Computed values

| Compound | Symmetry | Case | Method | Average DOS within approximately ±0.4 eV of the Fermi level [states/eV per atom] |
|---|---|---|---|---|
| Ba3Sr | P-6m2 | Lu substituting for Ba (next to 12 Ba), 1 in 27 | r²SCAN | 1.681 |